## La3FeBi (No. 160), biaxial ε_∥ = -1%, (0001) plane
r2SCAN results
mean density of states in a window of roughly ±0.2 eV centred on E_F: 0.799 states/eV per atom
strain energy E_s: 2.165 meV/atom
direction-averaged in-plane stress σ_ip (positive for tension): -1.169 GPa

## CrSeTe (No. 156)
optB88-vdW results
mean density of states in a window of roughly ±0.2 eV centred on E_F: 0.548 states/eV per atom
average electron speed at the Fermi level: 4.180 10⁵ m/s
degree of spin polarisation around E_F: 54.50 %
largest local spin magnetic moment μ_spin: 2.620 μ_B

## HfPdGe (No. 187)
SCAN+rVV10 results
mean density of states in a window of roughly ±0.2 eV centred on E_F: 0.326 states/eV per atom
average electron speed at the Fermi level: 6.268 10⁵ m/s

## VRuCoSi3 (R3m), +1% biaxial strain in the (0001) plane
PBEsol results
mean density of states in a window of roughly ±0.2 eV centred on E_F: 0.830 states/eV per atom
strain energy E_s: 2.803 meV/atom
direction-averaged in-plane stress σ_ip (positive for tension): 2.655 GPa

## NiFe2ZnN (P4/mmm)
PBEsol results
mean density of states in a window of roughly ±0.2 eV centred on E_F: 0.751 states/eV per atom
degree of spin polarisation around E_F: -20.31 %
modulus of rigidity (Hill average): 97.48 GPa
Hill-averaged Young's modulus: 251.1 GPa
elastic stiffness coefficient c11: 376.0 GPa
elastic stiffness coefficient c12: 87.83 GPa

## Nb5Pt (No. 65)
HSE06 results
mean density of states in a window of roughly ±0.2 eV centred on E_F: 0.610 states/eV per atom

## RhRu (Pm-3m)
r2SCAN+SOC results
mean density of states in a window of roughly ±0.2 eV centred on E_F: 1.414 states/eV per atom
largest local spin magnetic moment μ_spin: 1.411 μ_B
largest magnitude of the atomic orbital moment μ_L: 0.057 μ_B

## Ca4Cd (I4/m)
HSE06 results
mean density of states in a window of roughly ±0.2 eV centred on E_F: 0.697 states/eV per atom
modulus of rigidity (Hill average): 9.00 GPa
Hill-averaged Young's modulus: 23.51 GPa
elastic stiffness coefficient c11: 30.64 GPa
elastic stiffness coefficient c12: 15.63 GPa
elastic stiffness coefficient c13: 12.28 GPa